## sodium thioarsenite (space group P2_13)
DFT (r2SCAN) results
powder SHG coefficient: 0.36 pm/V
maximum SHG coefficient d for parallel pump and harmonic polarizations: 0.49 pm/V
refractive index n: 2.037
Miller coefficient: 0.011 pm/V

## MgAs2 (space group I4_122)
DFT (r2SCAN) results
powder SHG coefficient: 0.00 pm/V
maximum SHG coefficient d for parallel pump and harmonic polarizations: 0.00 pm/V